DFT results

Within r2SCAN meta-GGA, Ru substituting for Fe (site 1 of 2) in Fe4Ir7Ni (P-3m1) (6.25% Ru) (remark: doubtful) is found to have a density of states within about 0.4 eV of the Fermi energy of 0.898 states/eV per atom, a spin polarization P close to the Fermi level of 0.03 % and a maximum atom-resolved spin moment of 3.084 μ_B. Pb substituting for In in Hf4In2BN (P-3m1) (1 in 8) was studied in rev-vdW-DF2, where its density of states within about 0.4 eV of the Fermi energy equals 0.382 states/eV per atom. A neutral tin vacancy (site 2 of 2) in orthorhombic Ni3Ag3Sn2 (Pmm2) (32-site supercell) was studied in r2SCAN+rVV10, where its density of states within about 0.4 eV of the Fermi energy equals 0.613 states/eV per atom. Neutral zirconium on the zinc site (next to 4 Al, 4 Zn and 4 Zr) in orthorhombic Zr2Zn3Al3 (Pmmm) (32-site supercell) was studied in r2SCAN+SOC, where its density of states within about 0.4 eV of the Fermi energy equals 0.349 states/eV per atom. monoclinic Zr3Sc5Pb8 (Cm) was studied in optB86b-vdW, where its density of states within about 0.4 eV of the Fermi energy equals 0.628 states/eV per atom. A hafnium-on-niobium substitution (8-fold site) in rhombohedral Nb6Fe7 (R-3m) (Hf doping level: 16.7%) was studied in r2SCAN meta-GGA, where its density of states within about 0.4 eV of the Fermi energy equals 0.839 states/eV per atom, its spin polarization P close to the Fermi level equals 12.59 %, its total magnetization of the cell equals 14.88 μ_B and its maximum atom-resolved spin moment equals 2.739 μ_B. Neutral niobium on the platinum site (site 2 of 4) in tetragonal Zr2NbPt9 (P4/mmm) (24-site supercell) was studied in TASK, where its density of states within about 0.4 eV of the Fermi energy equals 0.485 states/eV per atom. Within HISS+SOC, tetragonal TaMoN (P4/nmm) is found to have a density of states within about 0.4 eV of the Fermi energy of 0.200 states/eV per atom.